formula; symmetry; case; theory; volume [Å³ per atom]
Ni₇LaO₁₂; Im3̄, No. 204; pressurized to 6 GPa; PET-OMat-S (machine-learned potential); 9.6
GaAu₄Ca₂Ge₃; P4̄m2, No. 115; -; DFT-r2SCAN; 20.4